non-crystalline In–Ga–Zn oxide with [In]:[Ga]:[Zn] = 1:1:4, O atom (neighbours Ga at 1.91 Å (which has 4 O), Ga at 1.91 Å (4 O), Zn at 2.08 Å (4 O), In at 2.31 Å (5 O)), quenched sample no. 2, free of defects, convolved with a 1 eV broadening function, energies calibrated on the observed peak of ZnO by r2SCAN with half a core hole (remark: not checked against measurements; a learned potential made the glass) -> O K-edge XANES peak cross-section (only peak) 1.64 Mb
non-crystalline In–Ga–Zn oxide with [In]:[Ga]:[Zn] = 5:1:3, O atom (of a hydroxyl; neighbours In at 2.19 Å (which has 6 O), In at 2.21 Å (6 O), In at 2.44 Å (6 O); H at 0.966 Å; 0.97 Å from the defect) at interstitial H (charge +1; as a hydroxyl; nearest metals Zn at 2.3 Å, In at 2.6 Å, In at 2.7 Å, In at 2.7 Å and Zn at 3.0 Å), 1 eV smearing, energy calibration from the experimental ZnO peak position by r2SCAN with half a core hole (remark: not checked against measurements; a learned potential made the glass) -> O K-edge σ_abs at peak 1 of 3 1.06 Mb, X-ray absorption cross-section σ at the 2nd of 3 O K-edge peaks 0.88 Mb, oxygen K-edge X-ray absorption cross section at peak 3 of 3 0.68 Mb
non-crystalline In–Ga–Zn oxide with [In]:[Ga]:[Zn] = 2:1:2, O atom (neighbours Ga at 1.97 Å (which has 3 O), Zn at 2.01 Å (4 O), In at 2.15 Å (4 O), In at 2.32 Å (6 O); 2.5 Å from the defect) at an O vacancy (charge 0; the missing O was bonded to 1 In, 1 Ga and 1 Zn; nearest metals Ga at 1.5 Å, Zn at 1.6 Å, In at 2.2 Å, Zn at 3.3 Å and Zn at 3.4 Å), 1 eV smearing, energy calibration from the experimental ZnO peak position by LAK with a full core hole on r2SCAN geometries (remark: not checked against measurements; a learned potential made the glass) -> O K-edge σ_abs at peak 1 of 3 0.36 Mb, X-ray absorption cross-section σ at the 2nd of 3 O K-edge peaks 1.01 Mb, oxygen K-edge X-ray absorption cross section at peak 3 of 3 0.90 Mb
amorphous InGaZnO4, O atom (of a hydroxyl; neighbours Zn at 2.00 Å (which has 4 O), Zn at 2.15 Å (4 O), In at 2.18 Å (6 O); H at 0.979 Å; 0.98 Å from the defect) at interstitial H (charge +1; as a hydroxyl; nearest metals Zn at 2.5 Å, Zn at 2.5 Å, In at 2.6 Å, Zn at 2.7 Å and Ga at 3.1 Å), 1 eV broadening, energy scale calibrated to ZnO's measured peak by LAK with a full core hole on r2SCAN geometries (remark: not checked against measurements; a learned potential made the glass; includes a lasting rearrangement of the glass) -> O K-edge σ_abs at peak 1 of 2 1.21 Mb, X-ray absorption cross-section σ at the 2nd of 2 O K-edge peaks 1.27 Mb
amorphous In2O3 (a-In2O3), O atom (of a hydroxyl; neighbours In at 2.18 Å (which has 6 O), In at 2.23 Å (5 O), In at 2.36 Å (6 O); H at 0.984 Å; 0.98 Å from the defect) at interstitial H (charge +1; as a hydroxyl; nearest metals In at 2.5 Å, In at 2.6 Å, In at 2.9 Å, In at 3.1 Å and In at 3.3 Å), 1 eV smearing, energy calibration from the experimental ZnO peak position by r2SCAN with a full core hole (remark: not checked against measurements; a learned potential made the glass; the structure isn't a minimum in HSE06) -> O K-edge σ_abs at peak 1 of 2 1.18 Mb, X-ray absorption cross-section σ at the 2nd of 2 O K-edge peaks 1.20 Mb
amorphous In-Zn-O with In:Zn = 1:1, O atom (neighbours In at 2.07 Å (which has 5 O), Zn at 2.12 Å (4 O), In at 2.21 Å (6 O), In at 2.55 Å (5 O); 2.93 Å from the defect) at an O vacancy (charge +2; the missing O was bonded to 3 In; nearest metals In at 1.9 Å, In at 2.1 Å, In at 2.6 Å, Zn at 2.9 Å and Zn at 3.3 Å), 1 eV smearing, energy calibration from the experimental ZnO peak position by LAK with a full core hole on r2SCAN geometries (remark: not checked against measurements; a learned potential made the glass) -> O K-edge σ_abs at peak 1 of 2 1.01 Mb, X-ray absorption cross-section σ at the 2nd of 2 O K-edge peaks 0.94 Mb
non-crystalline In–Ga–Zn oxide with [In]:[Ga]:[Zn] = 3:1:2, O atom (neighbours In at 2.05 Å (which has 5 O), In at 2.08 Å (5 O), In at 2.20 Å (6 O); 2.98 Å from the defect) at an O vacancy (charge +2; the missing O was bonded to 1 In, 1 Ga and 2 Zn; nearest metals Zn at 2.0 Å, Zn at 2.3 Å, In at 2.6 Å, Ga at 2.6 Å and In at 3.3 Å), 1 eV smearing, energy calibration from the experimental ZnO peak position by LAK with a full core hole on r2SCAN geometries (remark: not checked against measurements; a learned potential made the glass) -> O K-edge σ_abs at peak 1 of 5 0.73 Mb, X-ray absorption cross-section σ at the 2nd of 5 O K-edge peaks 0.81 Mb, oxygen K-edge X-ray absorption cross section at peak 3 of 5 0.57 Mb, O K-edge absorption cross section at the 4th of 5 peaks 0.59 Mb, O K-edge absorption cross section at the 5th of 5 peaks 0.41 Mb
non-crystalline In–Ga–Zn oxide with [In]:[Ga]:[Zn] = 3:1:1, O atom (of a hydroxyl; neighbours In at 2.12 Å (which has 5 O), In at 2.31 Å (6 O); H at 0.979 Å; 0.98 Å from the defect) at interstitial H (charge +1; as a hydroxyl; nearest metals In at 2.5 Å, Ga at 2.6 Å, In at 2.7 Å, In at 2.7 Å and In at 2.8 Å), 1 eV smearing, energy calibration from the experimental ZnO peak position by r2SCAN with a full core hole (remark: not checked against measurements; a learned potential made the glass) -> O K-edge σ_abs at peak 1 of 2 0.92 Mb, X-ray absorption cross-section σ at the 2nd of 2 O K-edge peaks 1.09 Mb
amorphous In-Zn oxide (In:Zn = 1:3), O atom (neighbours Zn at 1.87 Å (which has 3 O), Zn at 2.00 Å (5 O), Zn at 2.01 Å (4 O), In at 2.26 Å (6 O); 3.16 Å from the defect) at an O vacancy (charge 0; the missing O was bonded to 1 In and 3 Zn; nearest metals Zn at 1.7 Å, Zn at 1.8 Å, In at 2.0 Å, Zn at 2.4 Å and In at 3.3 Å), 1 eV broadening, energy scale calibrated to ZnO's measured peak by LAK with a full core hole on r2SCAN geometries (remark: not checked against measurements; a learned potential made the glass) -> O K-edge σ_abs at peak 1 of 3 1.06 Mb, X-ray absorption cross-section σ at the 2nd of 3 O K-edge peaks 0.67 Mb, oxygen K-edge X-ray absorption cross section at peak 3 of 3 0.67 Mb
amorphous In-Ga-O with In:Ga = 3:1, O atom (neighbours Ga at 1.86 Å (which has 4 O), Ga at 1.88 Å (4 O), In at 2.43 Å (6 O)), quenched sample no. 2, free of defects, convolved with a 1 eV broadening function, energies calibrated on the observed peak of ZnO by r2SCAN with a full core hole (remark: not checked against measurements; a learned potential made the glass) -> O K-edge σ_abs at peak 1 of 2 1.14 Mb, X-ray absorption cross-section σ at the 2nd of 2 O K-edge peaks 0.65 Mb
amorphous Ga2O3, O atom (neighbours Ga at 1.86 Å (which has 5 O), Ga at 1.90 Å (5 O), Ga at 1.92 Å (5 O)), defect-free, quenched sample 1, 1 eV broadening, energy scale calibrated to ZnO's measured peak by LAK with a full core hole on r2SCAN geometries (remark: not checked against measurements; a learned potential made the glass) -> O K-edge σ_abs at peak 1 of 2 1.30 Mb, X-ray absorption cross-section σ at the 2nd of 2 O K-edge peaks 0.83 Mb
amorphous In-Ga-Zn oxide (In:Ga:Zn = 1:3:6), O atom (neighbours Ga at 1.84 Å (which has 4 O), Ga at 1.90 Å (4 O), Zn at 2.12 Å (4 O)), defect-free, quenched sample 2, 1 eV broadening, energy scale calibrated to ZnO's measured peak by LAK with a full core hole on r2SCAN geometries (remark: not checked against measurements; a learned potential made the glass) -> O K-edge XANES peak cross-section (only peak) 1.26 Mb
amorphous In-Ga-O with In:Ga = 1:1, O atom (neighbours Ga at 1.84 Å (which has 4 O), Ga at 1.85 Å (4 O), In at 2.10 Å (6 O)), quenched sample no. 4, free of defects, convolved with a 1 eV broadening function, energies calibrated on the observed peak of ZnO by r2SCAN with half a core hole (remark: not checked against measurements; a learned potential made the glass) -> O K-edge σ_abs at peak 1 of 4 1.09 Mb, X-ray absorption cross-section σ at the 2nd of 4 O K-edge peaks 1.26 Mb, oxygen K-edge X-ray absorption cross section at peak 3 of 4 0.48 Mb, O K-edge absorption cross section at the 4th of 4 peaks 0.48 Mb
non-crystalline In–Ga–Zn oxide with [In]:[Ga]:[Zn] = 1:3:2, O atom (neighbours Ga at 1.87 Å (which has 4 O), Ga at 1.87 Å (4 O), Ga at 1.88 Å (4 O)), quenched sample no. 4, free of defects, convolved with a 1 eV broadening function, energies calibrated on the observed peak of ZnO by LAK with a full core hole on r2SCAN geometries (remark: not checked against measurements; a learned potential made the glass) -> O K-edge σ_abs at peak 1 of 2 1.31 Mb, X-ray absorption cross-section σ at the 2nd of 2 O K-edge peaks 1.14 Mb
non-crystalline In–Ga–Zn oxide with [In]:[Ga]:[Zn] = 2:2:1, O atom (neighbours Ga at 1.81 Å (which has 4 O), Zn at 1.91 Å (4 O), In at 2.11 Å (6 O)), quenched sample no. 3, free of defects, convolved with a 1 eV broadening function, energies calibrated on the observed peak of ZnO by r2SCAN with half a core hole (remark: not checked against measurements; a learned potential made the glass) -> O K-edge σ_abs at peak 1 of 2 0.94 Mb, X-ray absorption cross-section σ at the 2nd of 2 O K-edge peaks 0.95 Mb
non-crystalline In–Ga–Zn oxide with [In]:[Ga]:[Zn] = 5:1:6, O atom (neighbours Ga at 1.86 Å (which has 4 O), Zn at 1.99 Å (4 O), Zn at 2.05 Å (4 O), Zn at 2.14 Å (4 O)), quenched sample no. 3, free of defects, convolved with a 1 eV broadening function, energies calibrated on the observed peak of ZnO by r2SCAN with a full core hole (remark: not checked against measurements; a learned potential made the glass) -> O K-edge XANES peak cross-section (only peak) 1.61 Mb
non-crystalline In–Ga–Zn oxide with [In]:[Ga]:[Zn] = 2:1:1, O atom (neighbours Ga at 1.82 Å (which has 4 O), Ga at 1.87 Å (6 O), In at 2.20 Å (6 O)), quenched sample no. 4, free of defects, convolved with a 1 eV broadening function, energies calibrated on the observed peak of ZnO by r2SCAN with half a core hole (remark: not checked against measurements; a learned potential made the glass) -> O K-edge σ_abs at peak 1 of 3 0.99 Mb, X-ray absorption cross-section σ at the 2nd of 3 O K-edge peaks 0.87 Mb, oxygen K-edge X-ray absorption cross section at peak 3 of 3 1.03 Mb
non-crystalline In–Ga–Zn oxide with [In]:[Ga]:[Zn] = 10:1:1, mean spectrum of 8 random O atoms, quenched sample no. 4, free of defects, convolved with a 1 eV broadening function, energies calibrated on the observed peak of ZnO by r2SCAN with half a core hole (remark: not checked against measurements; a learned potential made the glass) -> O K-edge σ_abs at peak 1 of 2 1.01 Mb, X-ray absorption cross-section σ at the 2nd of 2 O K-edge peaks 0.81 Mb
non-crystalline In–Ga–Zn oxide with [In]:[Ga]:[Zn] = 1:1:2, O atom (neighbours Ga at 1.85 Å (which has 4 O), In at 2.08 Å (5 O), In at 2.19 Å (4 O); 3.57 Å from the defect) at an O vacancy (charge 0; the missing O was bonded to 1 In, 1 Ga and 2 Zn; nearest metals Zn at 1.6 Å, In at 1.9 Å, Zn at 2.3 Å, Ga at 2.5 Å and Zn at 3.2 Å), 1 eV smearing, energy calibration from the experimental ZnO peak position by r2SCAN with half a core hole (remark: not checked against measurements; a learned potential made the glass; it may ionize in a larger cell; includes a lasting rearrangement of the glass) -> O K-edge σ_abs at peak 1 of 3 1.13 Mb, X-ray absorption cross-section σ at the 2nd of 3 O K-edge peaks 1.15 Mb, oxygen K-edge X-ray absorption cross section at peak 3 of 3 0.42 Mb
non-crystalline In–Ga–Zn oxide with [In]:[Ga]:[Zn] = 1:2:1, O atom (neighbours Ga at 1.81 Å (which has 4 O), Zn at 1.95 Å (4 O), In at 2.28 Å (4 O); 3.19 Å from the defect) at an O vacancy (charge 0; the missing O was bonded to 1 In and 2 Ga; nearest metals Ga at 1.4 Å, In at 1.7 Å, Ga at 2.9 Å, Zn at 3.3 Å and Ga at 3.4 Å), 1 eV smearing, energy calibration from the experimental ZnO peak position by LAK with a full core hole on r2SCAN geometries (remark: not checked against measurements; a learned potential made the glass) -> O K-edge σ_abs at peak 1 of 2 1.08 Mb, X-ray absorption cross-section σ at the 2nd of 2 O K-edge peaks 0.41 Mb
non-crystalline In–Ga–Zn oxide with [In]:[Ga]:[Zn] = 4:1:1, O atom (neighbours Ga at 1.91 Å (which has 4 O), Zn at 2.04 Å (4 O), In at 2.14 Å (5 O), In at 2.21 Å (6 O); 3.8 Å from the defect) at an O vacancy (charge +2; the missing O was bonded to 2 In, 1 Ga and 1 Zn; nearest metals Ga at 2.3 Å, In at 2.3 Å, In at 2.5 Å, Zn at 2.7 Å and In at 3.6 Å), 1 eV smearing, energy calibration from the experimental ZnO peak position by LAK with a full core hole on r2SCAN geometries (remark: not checked against measurements; a learned potential made the glass; includes a lasting rearrangement of the glass) -> O K-edge σ_abs at peak 1 of 3 1.19 Mb, X-ray absorption cross-section σ at the 2nd of 3 O K-edge peaks 0.61 Mb, oxygen K-edge X-ray absorption cross section at peak 3 of 3 0.47 Mb